Calculated properties

With HSE06, we obtain for interstitial zinc near the interface between amorphous SiO<sub>2</sub> and amorphous InGaZnO<sub>4</sub> in model 2 (distance to interface 1 = 0.7 Å, in a-SiO<sub>2</sub>, CN(O) = 4 at q = +2, CN(O) = 4 at q = 0) (remark: one site in one model; shallow levels aren't counted; includes a wider rearrangement of the stack) an only stable charge state within the gap of amorphous InGaZnO<sub>4</sub> of 2 e.

Calculations on Sn on Ga's site near the interface of amorphous Al2O3 on amorphous InGaZnO4 (0.4 Å into the amorphous InGaZnO4 from interface 2, at a site bonded to 5 O) with TASK (remark: one site in one model; shallow levels aren't counted) yield an only stable charge state within the gap of amorphous InGaZnO<sub>4</sub> of 1 e.